Computed values

AlIn3S6 in R3
functional: revPBE
remark: doubtful: it includes the strain energy of another functional's geometry
energy of mixing from Al2S3 and In2S3 in the R-3c structure: 15.95 meV/atom